{"compound": "orthorhombic Bi2WO6", "space_group": "Cmc21", "method": "r²SCAN", "n(Bi 6s) per atom summed over filled states": 1.8, "band center ε_6s − E_VBM of occupied Bi states [eV]": -7.86, "n(Bi 6p) per atom summed over filled states": 1.3, "band center ε_6p − E_VBM of occupied Bi states [eV]": -3.17, "n(W 5d) per atom summed over filled states": 3.1, "band center ε_5d − E_VBM of occupied W states [eV]": -4.35}
{"compound": "Sr3IrGe3", "space_group": "Cmcm", "method": "r²SCAN", "n(Ir 5d) per atom summed over filled states": 8.3, "centroid of the occupied Ir 5d PDOS (E_F = 0) [eV]": -2.33, "n(Ge 4s) per atom summed over filled states": 1.6, "centroid of the occupied Ge 4s PDOS (E_F = 0) [eV]": -8.34, "n(Ge 4p) per atom summed over filled states": 3.4, "centroid of the occupied Ge 4p PDOS (E_F = 0) [eV]": -2.27}
{"compound": "orthorhombic CaZr4N5", "space_group": "Immm", "method": "r²SCAN", "n(Zr 4d) per atom summed over filled states": 2.4, "centroid of the occupied Zr 4d PDOS (E_F = 0) [eV]": -4.22, "n(N 2p) per atom summed over filled states": 4.2, "centroid of the occupied N 2p PDOS (E_F = 0) [eV]": -4.64}
{"compound": "PdRhTe", "space_group": "Pnma", "method": "r²SCAN", "n(Te 5p) per atom summed over filled states": 3.9, "centroid of the occupied Te 5p PDOS (E_F = 0) [eV]": -5.05}
{"compound": "trigonal BaLaRh2Sb2", "space_group": "P-3m1", "method": "r2SCAN+rVV10", "n(Ba 5p) per atom summed over filled states": 6.0, "centroid of the occupied Ba 5p PDOS (E_F = 0) [eV]": -13.46, "n(La 5d) per atom summed over filled states": 2.0, "centroid of the occupied La 5d PDOS (E_F = 0) [eV]": -2.30, "n(La 4f) per atom summed over filled states": 0.2, "centroid of the occupied La 4f PDOS (E_F = 0) [eV]": -1.42}
{"compound": "tetragonal MgIn2Al", "space_group": "P4mm", "method": "r²SCAN", "n(In 5s) per atom summed over filled states": 1.3, "centroid of the occupied In 5s PDOS (E_F = 0) [eV]": -4.83, "n(In 5p) per atom summed over filled states": 2.0, "centroid of the occupied In 5p PDOS (E_F = 0) [eV]": -3.69, "n(Al 3p) per atom summed over filled states": 2.4, "centroid of the occupied Al 3p PDOS (E_F = 0) [eV]": -3.35}
{"compound": "Heusler Co2FeSn", "space_group": "Fm-3m", "method": "r²SCAN", "n(Co 3d) per atom summed over filled states": 7.9, "centroid of the occupied Co 3d PDOS (E_F = 0) [eV]": -2.53, "n(Fe 3d) per atom summed over filled states": 6.6, "centroid of the occupied Fe 3d PDOS (E_F = 0) [eV]": -3.76, "n(Sn 5s) per atom summed over filled states": 1.4, "centroid of the occupied Sn 5s PDOS (E_F = 0) [eV]": -9.14}
{"compound": "VRhIrPt", "space_group": "Pmmm", "method": "r²SCAN", "n(V 3d) per atom summed over filled states": 3.8, "centroid of the occupied V 3d PDOS (E_F = 0) [eV]": -2.52, "n(Rh 4d) per atom summed over filled states": 8.2, "centroid of the occupied Rh 4d PDOS (E_F = 0) [eV]": -3.29, "n(Ir 5d) per atom summed over filled states": 7.9, "centroid of the occupied Ir 5d PDOS (E_F = 0) [eV]": -3.55}
{"compound": "orthorhombic Sc6PtGa5", "space_group": "Cmmm", "method": "r²SCAN", "n(Sc 3d) per atom summed over filled states": 1.9, "centroid of the occupied Sc 3d PDOS (E_F = 0) [eV]": -2.30, "n(Pt 5d) per atom summed over filled states": 8.9, "centroid of the occupied Pt 5d PDOS (E_F = 0) [eV]": -3.91, "n(Ga 4s) per atom summed over filled states": 1.2, "centroid of the occupied Ga 4s PDOS (E_F = 0) [eV]": -6.87}
{"compound": "rhombohedral Ba2AgAu6Ga", "space_group": "R-3m", "method": "r²SCAN", "n(Ba 5p) per atom summed over filled states": 6.0, "centroid of the occupied Ba 5p PDOS (E_F = 0) [eV]": -14.43, "n(Ag 4d) per atom summed over filled states": 9.8, "centroid of the occupied Ag 4d PDOS (E_F = 0) [eV]": -4.86, "n(Au 5d) per atom summed over filled states": 9.8, "centroid of the occupied Au 5d PDOS (E_F = 0) [eV]": -4.57}
{"compound": "melilite-type Ba2CuGe2O7", "method": "r²SCAN", "n(Ge 4p) per atom summed over filled states": 1.0, "band center ε_4p − E_VBM of occupied Ge states [eV]": -4.46, "n(O 2p) per atom summed over filled states": 5.2, "band center ε_2p − E_VBM of occupied O states [eV]": -2.85}
{"compound": "tetragonal Lu2Pd2In", "space_group": "P4/mbm", "method": "r²SCAN", "n(In 5s) per atom summed over filled states": 1.1, "centroid of the occupied In 5s PDOS (E_F = 0) [eV]": -5.77, "n(In 5p) per atom summed over filled states": 2.3, "centroid of the occupied In 5p PDOS (E_F = 0) [eV]": -2.42}
{"compound": "cubic LaYPtAg", "space_group": "F-43m", "method": "r²SCAN", "n(La 5d) per atom summed over filled states": 2.4, "centroid of the occupied La 5d PDOS (E_F = 0) [eV]": -2.39, "n(La 4f) per atom summed over filled states": 0.2, "centroid of the occupied La 4f PDOS (E_F = 0) [eV]": -2.26, "n(Y 4d) per atom summed over filled states": 1.9, "centroid of the occupied Y 4d PDOS (E_F = 0) [eV]": -2.37}
{"compound": "hexagonal Sc3CoSn", "space_group": "P63/mmc", "method": "r²SCAN", "n(Sn 5p) per atom summed over filled states": 3.5, "centroid of the occupied Sn 5p PDOS (E_F = 0) [eV]": -2.36}
{"compound": "Mg4NiRh", "space_group": "P4/mmm", "method": "r²SCAN", "n(Ni 3d) per atom summed over filled states": 9.1, "centroid of the occupied Ni 3d PDOS (E_F = 0) [eV]": -1.75, "n(Rh 4d) per atom summed over filled states": 9.0, "centroid of the occupied Rh 4d PDOS (E_F = 0) [eV]": -2.09}
{"compound": "monoclinic NaScSn2Cl8", "space_group": "P2/m", "method": "r2SCAN+rVV10", "n(Sc 3d) per atom summed over filled states": 1.5, "n(Sn 5s) per atom summed over filled states": 1.9, "band center ε_5s − E_VBM of occupied Sn states [eV]": -4.58, "n(Sn 5p) per atom summed over filled states": 1.3, "n(Cl 3p) per atom summed over filled states": 5.5, "band center ε_3p − E_VBM of occupied Cl states [eV]": -2.67}
{"compound": "hexagonal RhZn3", "space_group": "P63/mmc", "method": "r²SCAN", "n(Rh 4d) per atom summed over filled states": 8.9, "centroid of the occupied Rh 4d PDOS (E_F = 0) [eV]": -2.54, "n(Zn 3d) per atom summed over filled states": 10, "centroid of the occupied Zn 3d PDOS (E_F = 0) [eV]": -7.72}
{"compound": "monoclinic KZnMnBr5", "space_group": "C2/c", "method": "r2SCAN+U+rVV10", "n(K 3p) per atom summed over filled states": 6.0, "band center ε_3p − E_VBM of occupied K states [eV]": -12.19, "n(Zn 3d) per atom summed over filled states": 10, "band center ε_3d − E_VBM of occupied Zn states [eV]": -5.77, "n(Mn 3d) per atom summed over filled states": 5.2, "band center ε_3d − E_VBM of occupied Mn states [eV]": -3.08}
{"compound": "monoclinic Sc6CO2N2", "space_group": "C2/m", "method": "r²SCAN", "n(Sc 3d) per atom summed over filled states": 1.6, "centroid of the occupied Sc 3d PDOS (E_F = 0) [eV]": -3.26, "n(C 2p) per atom summed over filled states": 3.5, "centroid of the occupied C 2p PDOS (E_F = 0) [eV]": -2.71, "n(O 2p) per atom summed over filled states": 5.0, "centroid of the occupied O 2p PDOS (E_F = 0) [eV]": -6.33}
{"compound": "Mg3In3Sn2", "space_group": "Pmmm", "method": "r²SCAN", "n(Sn 5p) per atom summed over filled states": 3.1, "centroid of the occupied Sn 5p PDOS (E_F = 0) [eV]": -2.93}
{"compound": "Sr2AuIn", "space_group": "P4/mmm", "method": "r²SCAN", "n(Au 5d) per atom summed over filled states": 9.9, "centroid of the occupied Au 5d PDOS (E_F = 0) [eV]": -4.38, "n(In 5s) per atom summed over filled states": 1.6, "centroid of the occupied In 5s PDOS (E_F = 0) [eV]": -5.06, "n(In 5p) per atom summed over filled states": 2.8, "centroid of the occupied In 5p PDOS (E_F = 0) [eV]": -1.11}
{"compound": "orthorhombic Mg2InN", "space_group": "Cmcm", "method": "r²SCAN", "n(In 5s) per atom summed over filled states": 1.3, "centroid of the occupied In 5s PDOS (E_F = 0) [eV]": -5.58, "n(In 5p) per atom summed over filled states": 2.4, "centroid of the occupied In 5p PDOS (E_F = 0) [eV]": -2.89, "n(N 2p) per atom summed over filled states": 5.0, "centroid of the occupied N 2p PDOS (E_F = 0) [eV]": -3.22}
{"compound": "C12H10Cl2N2O4Pd", "space_group": "P-1", "method": "r2SCAN+rVV10", "n(C 2p) per atom summed over filled states": 2.4, "band center ε_2p − E_VBM of occupied C states [eV]": -5.85, "n(O 2p) per atom summed over filled states": 4.5, "band center ε_2p − E_VBM of occupied O states [eV]": -5.40, "n(Cl 3p) per atom summed over filled states": 5.5, "band center ε_3p − E_VBM of occupied Cl states [eV]": -2.17}
{"compound": "PtBi2Te", "space_group": "R-3m", "method": "r2SCAN+rVV10", "n(Te 5s) per atom summed over filled states": 1.9, "centroid of the occupied Te 5s PDOS (E_F = 0) [eV]": -11.14, "n(Te 5p) per atom summed over filled states": 4.2, "centroid of the occupied Te 5p PDOS (E_F = 0) [eV]": -2.68}